Computed values

With r²SCAN, we obtain for NbWMo2B4 (Amm2) an interband ε_2 at 0.5 eV of 89, an interband ε_2 at 0.75 eV of 55, an interband ε_2 at 1 eV of 39, an interband ε_2 at 1.25 eV of 29, an interband ε_2 at 1.5 eV of 26 and an interband ε_2 at 2 eV of 17.
With r²SCAN, we obtain for TaNb14Ga (P4/mmm) an interband ε_2 at 0.5 eV of 99, an interband ε_2 at 0.75 eV of 67, an interband ε_2 at 1 eV of 53, an interband ε_2 at 1.25 eV of 38, an interband ε_2 at 1.5 eV of 31 and an interband ε_2 at 2 eV of 20.
With r²SCAN, we obtain for YSc2Al2 (P4/mbm) an interband ε_2 at 0.5 eV of 68, an interband ε_2 at 0.75 eV of 54, an interband ε_2 at 1 eV of 33, an interband ε_2 at 1.25 eV of 23, an interband ε_2 at 1.5 eV of 16 and an interband ε_2 at 2 eV of 11.
Calculations on tI32-BaGe3 with r²SCAN yield an interband ε_2 at 0.5 eV of 96, an interband ε_2 at 0.75 eV of 48, an interband ε_2 at 1 eV of 25, an interband ε_2 at 1.25 eV of 19, an interband ε_2 at 1.5 eV of 19 and an interband ε_2 at 2 eV of 14.
With r²SCAN, we obtain for HfGa3Al2 (Cmmm) an interband ε_2 at 3 eV of 28 and an interband ε_2 at 5 eV of 7.5.
Calculations on Y2NiAu (Amm2) with r²SCAN yield an interband ε_2 at 3 eV of 8.0 and an interband ε_2 at 5 eV of 5.0.
Calculations on Sc5Au6Al (Immm) with r²SCAN yield an interband ε_2 at 3 eV of 9.4 and an interband ε_2 at 5 eV of 9.2.
With r²SCAN, we obtain for ordered ScGe0.5Si0.5 (P21/m) an interband ε_2 at 0.5 eV of 9.7, an interband ε_2 at 0.75 eV of 23, an interband ε_2 at 1 eV of 28, an interband ε_2 at 1.25 eV of 16, an interband ε_2 at 1.5 eV of 13 and an interband ε_2 at 2 eV of 13.
Calculations on Zr3NiPtAuAl3 (P-6) with r²SCAN yield an interband ε_2 at 3 eV of 13 and an interband ε_2 at 5 eV of 8.8.
Calculations on La2Ir3Al5 (Ibam) with r²SCAN yield an interband ε_2 at 3 eV of 14 and an interband ε_2 at 5 eV of 10.
With r²SCAN, we obtain for Nb3TeS (P21/m) an interband ε_2 at 0.5 eV of 36, an interband ε_2 at 0.75 eV of 26, an interband ε_2 at 1 eV of 26, an interband ε_2 at 1.25 eV of 25, an interband ε_2 at 1.5 eV of 24 and an interband ε_2 at 2 eV of 21.
With r²SCAN, we obtain for ordered YNi2Ge1.5Si0.5 (P-4m2) an interband ε_2 at 0.5 eV of 51, an interband ε_2 at 0.75 eV of 36, an interband ε_2 at 1 eV of 25, an interband ε_2 at 1.25 eV of 19, an interband ε_2 at 1.5 eV of 16 and an interband ε_2 at 2 eV of 12.
With r²SCAN, we obtain for Hf2MnPd (Fm-3m) an interband ε_2 at 0.5 eV of 43, an interband ε_2 at 0.75 eV of 31, an interband ε_2 at 1 eV of 43, an interband ε_2 at 1.25 eV of 37, an interband ε_2 at 1.5 eV of 28 and an interband ε_2 at 2 eV of 20.
With r²SCAN, we obtain for CaLaMgAl (F-43m) an interband ε_2 at 3 eV of 6.1 and an interband ε_2 at 5 eV of 4.3.
Calculations on Ni3Pt (P63/mmc) with r²SCAN yield an interband ε_2 at 0.5 eV of 90, an interband ε_2 at 0.75 eV of 50, an interband ε_2 at 1 eV of 38, an interband ε_2 at 1.25 eV of 41, an interband ε_2 at 1.5 eV of 37 and an interband ε_2 at 2 eV of 20.
Calculations on NbPt6In (P4/mmm) with r²SCAN yield an interband ε_2 at 3 eV of 23 and an interband ε_2 at 5 eV of 7.2.
Calculations on Sc2MgIr4Al (P4/mmm) with r²SCAN yield an interband ε_2 at 0.5 eV of 11, an interband ε_2 at 0.75 eV of 7.4, an interband ε_2 at 1 eV of 14, an interband ε_2 at 1.25 eV of 27, an interband ε_2 at 1.5 eV of 33 and an interband ε_2 at 2 eV of 20.
Calculations on La5As4Br (I4/m) with r2SCAN+rVV10 yield an interband ε_2 at 3 eV of 6.5 and an interband ε_2 at 5 eV of 6.9.
Calculations on Sr2YPt4Ge3 (P-4m2) with r²SCAN yield an interband ε_2 at 0.5 eV of 76, an interband ε_2 at 0.75 eV of 38, an interband ε_2 at 1 eV of 30, an interband ε_2 at 1.25 eV of 21, an interband ε_2 at 1.5 eV of 19 and an interband ε_2 at 2 eV of 9.7.
With r²SCAN, we obtain for MgAu4In (Cmmm) an interband ε_2 at 0.5 eV of 35, an interband ε_2 at 0.75 eV of 43, an interband ε_2 at 1 eV of 38, an interband ε_2 at 1.25 eV of 24, an interband ε_2 at 1.5 eV of 16 and an interband ε_2 at 2 eV of 8.5.
With r²SCAN, we obtain for TiCoPtCu (Pmmm) an interband ε_2 at 0.5 eV of 25, an interband ε_2 at 0.75 eV of 28, an interband ε_2 at 1 eV of 36, an interband ε_2 at 1.25 eV of 45, an interband ε_2 at 1.5 eV of 46 and an interband ε_2 at 2 eV of 47.
With r²SCAN, we obtain for Ag4Bi3InS8 (R-3m) an interband ε_2 at 0.5 eV of 0.03, an interband ε_2 at 0.75 eV of 0.15, an interband ε_2 at 1 eV of 0.17, an interband ε_2 at 1.25 eV of 0.09, an interband ε_2 at 1.5 eV of 0.12 and an interband ε_2 at 2 eV of 7.4.
Calculations on Zr5Ru6Al (Immm) with r²SCAN yield an interband ε_2 at 0.5 eV of 23, an interband ε_2 at 0.75 eV of 22, an interband ε_2 at 1 eV of 20, an interband ε_2 at 1.25 eV of 27, an interband ε_2 at 1.5 eV of 30 and an interband ε_2 at 2 eV of 21.
With r2SCAN+rVV10, we obtain for SnBi3 (R-3m) an interband ε_2 at 0.5 eV of 103, an interband ε_2 at 0.75 eV of 83, an interband ε_2 at 1 eV of 64, an interband ε_2 at 1.25 eV of 61, an interband ε_2 at 1.5 eV of 62 and an interband ε_2 at 2 eV of 30.
Calculations on Zr3Be2B4 (C2/m) with r²SCAN yield an interband ε_2 at 3 eV of 12 and an interband ε_2 at 5 eV of 8.8.
With r²SCAN, we obtain for Nb4InC2P (P-6m2) an interband ε_2 at 0.5 eV of 45, an interband ε_2 at 0.75 eV of 25, an interband ε_2 at 1 eV of 32, an interband ε_2 at 1.25 eV of 19, an interband ε_2 at 1.5 eV of 20 and an interband ε_2 at 2 eV of 19.
Calculations on Ag5Ga2Sn (Immm) with r²SCAN yield an interband ε_2 at 0.5 eV of 119, an interband ε_2 at 0.75 eV of 79, an interband ε_2 at 1 eV of 49, an interband ε_2 at 1.25 eV of 39, an interband ε_2 at 1.5 eV of 29 and an interband ε_2 at 2 eV of 16.
Calculations on YScRhCu (F-43m) with r²SCAN yield an interband ε_2 at 3 eV of 8.4 and an interband ε_2 at 5 eV of 10.
With r²SCAN, we obtain for MnFeN2 (R3m) an interband ε_2 at 0.5 eV of 39, an interband ε_2 at 0.75 eV of 29, an interband ε_2 at 1 eV of 27, an interband ε_2 at 1.25 eV of 18, an interband ε_2 at 1.5 eV of 18 and an interband ε_2 at 2 eV of 16.
Calculations on Mg3Pd3In2 (Immm) with r²SCAN yield an interband ε_2 at 3 eV of 6.8 and an interband ε_2 at 5 eV of 4.1.
With r²SCAN, we obtain for Sr5Al9 (R-3m) an interband ε_2 at 3 eV of 14 and an interband ε_2 at 5 eV of 4.6.
With r²SCAN, we obtain for VSn4 (Im-3m) an interband ε_2 at 0.5 eV of 18, an interband ε_2 at 0.75 eV of 46, an interband ε_2 at 1 eV of 68, an interband ε_2 at 1.25 eV of 33, an interband ε_2 at 1.5 eV of 47 and an interband ε_2 at 2 eV of 20.